Computed values

[r2SCAN+rVV10] monoclinic Ni3PtSi4(010) surface in P2_1/m, thickness t = 5.1 Å: density of states within about 0.2 eV of the Fermi energy = 0.425 states/eV per atom
[HSE] tetragonal AgNi4La2P3 in P-4m2, neutral La monovacancy (V_La), 30-atom supercell, elemental reference states (remark: doubtful: it includes the strain energy of another functional's geometry): formation energy E_f = 4.63 eV
[AM05] tetragonal Cu4Ni2Ca in I4/mmm, Au dopant on a Ni site (Au_Ni), 1-in-8 replacement (remark: doubtful: it includes the strain energy of another functional's geometry): ΔE_sub = -0.49 eV
[GGA-PBEsol] Mo4S5Se2Te, neutral antisite Te on the Se sublattice (Te_Se) (site 2 of 2) in a sheet, simulation box of 36 atoms (remark: doubtful): electron affinity (EA) = 3.65 eV
[r²SCAN] triclinic Zn2HgSSe2 in P1: compression modulus = 63 GPa
[r²SCAN] monoclinic Zr2HfO in C2/c: volume = 17.7 Å³/atom
[BEEF-vdW] tetragonal Al4GaIn3N8 in P-4, neutral antisite Ga on the In sublattice (Ga_In) (site 2 of 2), 32-atom supercell, elemental reference states (remark: doubtful: it includes the strain energy of another functional's geometry): formation energy E_f = -1.29 eV
[HSE] tetragonal CoFe4Si(101) surface in P4/mmm, thickness t = 10.6 Å: net spin moment = 2.14 μB per atom
[EAM (force field)] tetragonal Pt8Mg in I4/mmm: volume = 15.3 Å³/atom
[HSE] rhombohedral gold (Au) in R-3m, (0001) facet, thickness t = 4.8 Å (remark: doubtful: it includes the strain energy of another functional's geometry): surface formation energy = 0.74 J/m^2; vs measured: Au (Fm-3m): mean surface energy = 1.41 J/m² (near melting point)
[HSE] monoclinic Au4BaAs2(100) surface in C2/m, thickness t = 12.0 Å: density of states within about 0.2 eV of the Fermi energy = 0.097 states/eV per atom
[r²SCAN] orthorhombic NiSbAs in Pmn2_1, neutral antisite Sb on the Ni sublattice (Sb_Ni), simulation box of 24 atoms: density of states within about 0.4 eV of the Fermi energy = 0.359 states/eV per atom
[r²SCAN] monoclinic SnKH in P2_1/m: electron band mass = 0.16 m_0
[r²SCAN] orthorhombic Zn3Zr2(100) surface in Fdd2, thickness t = 4.6 Å: mean NN distance = 2.720 Å, distance between the top and bottom atomic planes of the slab = 3.254 Å, min. internuclear distance = 2.682 Å
[r²SCAN] orthorhombic Pt3Cs2Te4 in Fmmm: electron band mass = 0.63 m_0
[MS0] orthorhombic CrCeS3(010) surface in Pnma, thickness t = 7.4 Å: net spin moment = 0.80 μB per atom
[HSE] orthorhombic Sr3SiCl2(100) surface in Immm, thickness t = 12.2 Å: electron affinity (EA) = 2.02 eV
[HSE] LaScAl2 in P4/mmm, (110) surface, 12.5 Å film: density of states within about 0.2 eV of the Fermi energy = 0.480 states/eV per atom
[GGA-PBEsol] BeZn3S2Se2 in R3m, (11-20) surface, 7.6 Å film: electron affinity (EA) = 3.46 eV
[LDA] Pd3Pt3AlIn in C2/m (remark: doubtful: it includes the strain energy of another functional's geometry): Pd6AlIn–Pt6AlIn mixing energy (Fm-3m endmembers as reference) = -6.015 meV/atom
[r2SCAN+SOC] tetragonal Rh2Ti2Y in I4/mmm: density of states within about 0.2 eV of the Fermi energy = 0.970 states/eV per atom
[HSE06+D3(BJ)] Sb2Se2Te in R3m, As substituting for Se (6-fold site), 1 in 14 (remark: doubtful: it includes the strain energy of another functional's geometry): ΔE_sub = 1.10 eV
[r²SCAN] hexagonal Ni5Pd(10-10) surface in P-62m, thickness t = 7.5 Å: density of states within about 0.2 eV of the Fermi energy = 1.086 states/eV per atom, spin polarisation in the vicinity of the Fermi level = -79.27 %, max. atomic spin moment m_s = 0.937 μB
[PET-OMat-S (machine-learned potential)] tetragonal Sc2Y2La in P4/mbm: G_Hill = 21.84 GPa, Young's modulus (Voigt–Reuss–Hill average) = 55.08 GPa, c11 = 62.88 GPa, c12 = 26.45 GPa, c13 = 27.29 GPa, c33 = 57.91 GPa
[r²SCAN] tetragonal Ru2GeSn in P4/mmm, neutral antisite Sn on the Ge sublattice (Sn_Ge), 32-atom supercell, elemental reference states: formation energy E_f = 0.51 eV
[GGA-PBEsol] cubic yttrium sesquioxide in Ia-3, Nb dopant on an Y site (Nb_Y) (site 1 of 2), 1-in-16 replacement: total spin moment m_s of the cell = 2 μB, max. atomic spin moment m_s = 1.031 μB
[r2SCAN+SOC] rhombohedral La8As3P3N in R-3m, neutral As monovacancy (V_As), 30-atom supercell, elemental reference states (remark: doubtful: it includes the strain energy of another functional's geometry): formation energy E_f = 3.64 eV
[HSE] H4CrO2Cl2 in C2/m, S substituting for O, 1 in 6 (remark: not the ground state; doubtful: it includes the strain energy of another functional's geometry): ΔE_sub = 3.35 eV
[r²SCAN] Pd3Ni in P4/mmm, neutral N interstitial, 32-atom cell, Pd-rich: formation energy E_f = 1.35 eV
[HSE] triclinic InCdLiSe3 in P1: calculated band-gap energy = 2.02 eV
[r2SCAN+SOC] monoclinic Ga2NP in Cm, Cd dopant on a Ga site (Cd_Ga) (site 1 of 6), 1-in-12 replacement (remark: doubtful: it includes the strain energy of another functional's geometry): ΔE_sub = 1.45 eV
[PET-OMat-S (machine-learned potential)] Sc2Hf5ZrN8 in I4/mmm: G_Hill = 155.8 GPa, Young's modulus (Voigt–Reuss–Hill average) = 384.3 GPa, maximum phonon frequency at Γ (simulation cell) = 541.3 cm^-1, ScZr3N4–ScHf3N4 mixing energy (Pm-3m endmembers as reference) = -2.330 meV/atom, Poisson's ratio (Hill) = 0.233, longitudinal wave speed c_L in a polycrystal = 6.511 km s⁻¹